Task: estimate the DFT-r2SCAN result for the magnesium platinum boride Mg2Pt5B (space group I4mm, tetragonal).
Answer: λe-ph 0.21, Σλ_ν/λ for the three lowest phonon branches (ν = 1–3) 34 %, superconducting Tc 0.00 K, anisotropic superconducting transition temperature 0.00 K, Sommerfeld constant γ including the electron-phonon factor (1 + λ) 8.3 mJ/(K² mol of formula units) and density of states at the Fermi level for both spins 0.36 per eV per atom